First-principles data

DFT-HSE06 predicts that H interstitial near the Ge(110) interface with GeO2 (7.7 Å into the Ge from interface 1, bonded to 2 Ge at charge +1, bonded to 1 Ge at charge -1) (remark: one site in one model; this method missed its lab check) has a Fermi contact coupling of 73Ge at the atom carrying the most spin, charge state 0 of -49.5 MHz.